When BaCdPb (space group P63/mmc) is calculated with r2SCAN, the D_calc is 7.075 g/cm³, the average nearest-neighbor distance is 3.210 angstrom, the cell length a is 5.056 angstrom, the lattice constant c is 9.689 angstrom and the ⟨d⟩ from the Pb site to its 3 NNs is 2.919 angstrom.
We ran r2SCAN on TiAlC2 (space group P4/mmm) and found that its D_calc is 4.115 g/cm³, its average nearest-neighbor distance is 2.148 angstrom, its cell length a is 3.038 angstrom, its lattice constant c is 4.323 angstrom and its ⟨d⟩ from the Ti site to its 6 NNs is 2.153 angstrom.
When NaGaTe2 (space group I-42d) is calculated with HSE06, the D_calc is 4.223 g/cm³, the average nearest-neighbor distance is 2.748 angstrom, the cell length a is 7.102 angstrom, the lattice constant c is 10.85 angstrom and the average distance from Na to its 4 nearest neighbors is 3.115 angstrom.
When La4RuZn (space group Cmmm) is calculated with r2SCAN, the D_calc is 5.661 g/cm³, the average nearest-neighbor distance is 2.841 angstrom, the cell length a is 9.876 angstrom, the b is 10.31 angstrom, the lattice constant c is 4.160 angstrom and the ⟨d⟩ from the Zn site to its 6 NNs is 3.106 angstrom.
We ran r²SCAN+D3(BJ) on MgAcSiBr (space group R-3m) and found that its D_calc is 4.896 g/cm³, its average nearest-neighbor distance is 2.956 angstrom, its cell length a is 4.533 angstrom, its lattice constant c is 41.09 angstrom and its ⟨d⟩ from the Si site to its 7 NNs is 2.918 angstrom.
When Ti4CuAg (space group Cmmm) is calculated with r2SCAN, the D_calc is 6.206 g/cm³, the average nearest-neighbor distance is 2.797 angstrom, the cell length a is 4.150 angstrom, the b is 11.28 angstrom, the lattice constant c is 4.150 angstrom and the ⟨d⟩ from the Cu site to its 12 NNs is 2.846 angstrom.
We ran r²SCAN+D3(BJ) on In2Bi2S5 (space group P-3m1) and found that its D_calc is 6.138 g/cm³, its average nearest-neighbor distance is 2.755 angstrom, its cell length a is 4.013 angstrom, its lattice constant c is 15.67 angstrom and its average distance from the S site to its first coordination shell is 2.828 angstrom.
We ran r2SCAN on Na2ZnOTe (space group P4/mmm) and found that its D_calc is 4.714 g/cm³, its average nearest-neighbor distance is 2.365 angstrom, its cell length a is 4.757 angstrom, its lattice constant c is 3.970 angstrom and its ⟨d⟩ from the Zn site to its 2 NNs is 1.985 angstrom.
When K2HfRuO6 (space group Fm-3m) is calculated with r2SCAN, the D_calc is 5.939 g/cm³, the average nearest-neighbor distance is 2.112 angstrom, the cell length a is 7.976 angstrom and the ⟨d⟩ from the Hf site to its 6 NNs is 2.073 angstrom.
We ran r²SCAN+D3(BJ) on ordered ZrS0.5SeTe0.5 (space group P3m1) and found that its D_calc is 5.234 g/cm³, its average nearest-neighbor distance is 2.681 angstrom, its cell length a is 3.804 angstrom, its lattice constant c is 12.66 angstrom and its ⟨d⟩ from the Zr site to its 6 NNs is 2.712 angstrom.
We ran r2SCAN on NaLa2TaS6 (space group P2_1/c) and found that its D_calc is 4.854 g/cm³, its average nearest-neighbor distance is 2.553 angstrom, its cell length a is 6.561 angstrom, its b is 7.338 angstrom, its lattice constant c is 11.49 angstrom and its angle between the a and c axes of the conventional cell is 123.6 degrees.
We ran r2SCAN on CdTe (ε_[110] = +3%, uniaxial) and found that its D_calc is 5.604 g/cm³, its average nearest-neighbor distance is 2.842 angstrom, its shortest Cd–neighbor distance in the first coordination shell is 2.842 angstrom, its maximum distance from Cd to its first-shell neighbors is 2.857 angstrom and its average transverse strain is -1.028 %. Experiment gives unstrained CdTe (cubic, F-43m) a density of 5.85 g/cm³.